formula	case	method	remark	Fermi level position above the In0.5Ga0.5As VBM where the stable charge state changes between +1 and 0 [eV]
As dangling bond (back-bonded to two Ga and one In) with added H near the Al2O3/In0.5Ga0.5As(110) interface	0.6 Å into In0.5Ga0.5As from interface 1 (top (110) face of In0.5Ga0.5As, in contact with Al2O3)	HISS	one site in one model; one charge is only metastable; a lower structure may be missing; the same calculation in HSE06 missed its lab check	-0.14